Formula & Space group & Case & Method & Result \\
\hline
CaAg$_3$Si & I4mm, tetragonal & - & DFT (PBEsol) & out-of-plane (c-axis) ρλ product 11.46 10⁻¹⁶ Ω m² \\
gold & R-3m, rhombohedral & - & vdW-DF-C09 & out-of-plane (c-axis) ρλ product 8.994 10⁻¹⁶ Ω m² \\
Sr2Al3Ge & R-3m & on the lattice of Sr2Al3Sn & DFT (PBEsol) & out-of-plane (c-axis) ρλ product 14.78 10⁻¹⁶ Ω m² \\
ordered TaW$_{0.5}$Mo$_{1.5}$ & P4/mmm, tetragonal & - & DFT (r2SCAN) & out-of-plane (c-axis) ρλ product 9.001 10⁻¹⁶ Ω m² \\
BaZn & P4/mmm, tetragonal & - & DFT (r2SCAN) & out-of-plane (c-axis) ρλ product 13.71 10⁻¹⁶ Ω m²; E − E(CsCl-type) -1.26 meV per atom \\
TaNb$_2$Au$_3$ & P4/mmm, tetragonal & - & DFT (r2SCAN) & out-of-plane (c-axis) ρλ product 15.15 10⁻¹⁶ Ω m² \\
RuCuGa$_2$ & P4/mmm, tetragonal & - & DFT (PBEsol) & out-of-plane (c-axis) ρλ product 12.07 10⁻¹⁶ Ω m² \\
Hf$_3$MoRu$_2$ & P4/mmm, tetragonal & - & DFT (PBEsol) & out-of-plane (c-axis) ρλ product 15.75 10⁻¹⁶ Ω m²; ν (Hill average) 0.308; polycrystalline longitudinal sound velocity 4.804 km/s; transverse sound velocity v$_t$ of the polycrystalline aggregate 2.529 km/s; Debye temperature derived from elastic moduli 328.0 K \\
HfNi2As2 & P-3m1 & - & DFT (r2SCAN) & out-of-plane (c-axis) ρλ product 11.11 10⁻¹⁶ Ω m² \\
SrCuGa & P4/nmm, tetragonal & constrained to the SrRhGa lattice & DFT (PBEsol) & out-of-plane (c-axis) ρλ product 43.08 10⁻¹⁶ Ω m² \\
YAu$_2$Zn$_3$ & P6/mmm, hexagonal & - & DFT (r2SCAN) & out-of-plane (c-axis) ρλ product 12.47 10⁻¹⁶ Ω m² \\
BaCaGa & P4/nmm, tetragonal & - & DFT (r2SCAN) & out-of-plane (c-axis) ρλ product 68.63 10⁻¹⁶ Ω m² \\
Ag2AuSn2 & P3m1 & on the lattice of Pd2AuSn2 & DFT (r2SCAN) & out-of-plane (c-axis) ρλ product 17.78 10⁻¹⁶ Ω m² \\
YTi$_2$N$_3$ & P-3m1, trigonal & constrained to the YZr$_2$N$_3$ lattice & DFT (r2SCAN) & out-of-plane (c-axis) ρλ product 32.12 10⁻¹⁶ Ω m² \\
SrIr$_2$In$_2$ & I4/mmm, tetragonal & - & DFT (r2SCAN) & out-of-plane (c-axis) ρλ product 13.83 10⁻¹⁶ Ω m² \\
Pd$_2$Cu$_3$In & P-62m, hexagonal & - & DFT (r2SCAN) & out-of-plane (c-axis) ρλ product 8.123 10⁻¹⁶ Ω m² \\
CaCdSi & P4/nmm, tetragonal & - & DFT (r2SCAN) & out-of-plane (c-axis) ρλ product 99.32 10⁻¹⁶ Ω m² \\
NiZnTe & P4/nmm, tetragonal & - & DFT (PBEsol) & out-of-plane (c-axis) ρλ product 38.88 10⁻¹⁶ Ω m² \\
Mg$_2$HfPt$_3$ & P4/mmm, tetragonal & - & DFT (PBEsol) & out-of-plane (c-axis) ρλ product 35.84 10⁻¹⁶ Ω m² \\
Zr$_2$Ta$_2$Cu & I4/mmm, tetragonal & - & DFT (r2SCAN) & out-of-plane (c-axis) ρλ product 16.44 10⁻¹⁶ Ω m² \\
Cu$_5$Sn & R32, rhombohedral & - & DFT (r2SCAN) & out-of-plane (c-axis) ρλ product 11.54 10⁻¹⁶ Ω m² \\
WGeSi & I4mm & - & DFT (r2SCAN) & out-of-plane (c-axis) ρλ product 45.12 10⁻¹⁶ Ω m² \\
Y$_3$Cu$_2$Ag & P4/mmm, tetragonal & - & DFT (PBEsol) & out-of-plane (c-axis) ρλ product 14.88 10⁻¹⁶ Ω m² \\
Pt5Cu & P4/mmm & on the lattice of Au5Cu & DFT (PBEsol) & out-of-plane (c-axis) ρλ product 10.58 10⁻¹⁶ Ω m² \\